Ga2AlSb3 (P3m1) / B3LYP / calculated minimum direct energy gap 1.306 eV
ordered MoS0.25Se1.75 (P3m1), (0001) biaxial strain, ε = +1.6% / GFN1-xTB (tight binding) (remark: doubtful: it relaxed to a cell whose proportions differ from the given one's by over 8%) / calculated minimum direct energy gap 0.537 eV
4H-silicon carbide (P63mc), (0001) biaxial strain, ε = +0.5% / SCAN / calculated minimum direct energy gap 3.775 eV; vs observed: unstrained SiC (3C, F-43m): smallest direct gap = 5.8 eV (X5v-X1c critical point transition, assigned with band calculation, reflectivity)
CaMg2As2 (P-3m1), (0001) biaxial strain, ε = +0.8% / HSE06@PBE / calculated minimum direct energy gap 2.287 eV
Sc2InAlN4 (P2/m) / hybrid DFT (HSE06) / calculated minimum direct energy gap 2.731 eV
ordered AlSe0.5S0.5 (P-3m1) / HSE06@PBE / calculated minimum direct energy gap 3.131 eV
Bi6Te5Se (P3m1), (0001) biaxial strain, ε = -2% / DFT (LDA) (remark: doubtful: the k-points may have missed a band edge, or a crossing of bands) / calculated minimum direct energy gap 0.226 eV
Sb2Se3 (Pnma), -3% uniaxial strain along [001] / HSE06@PBE / calculated minimum direct energy gap 1.173 eV; vs observed: unstrained Sb2Se3 (orthorhombic, Pnma): smallest direct gap = 1.17 eV (298 K)
molybdenum sulfide selenide (P-3m1) / PBE+D3(BJ) / calculated minimum direct energy gap 0.847 eV
InSc3O6 (Cm) / DFT-PBEsol / calculated minimum direct energy gap 3.636 eV
BeLa2Sb2Te (P-6m2) / DFT (r2SCAN) / calculated minimum direct energy gap 1.219 eV
Mg2ZnO3 (P-3m1), +2% uniaxial strain along [0001], other dimensions held / HSE06@PBE / calculated minimum direct energy gap 4.584 eV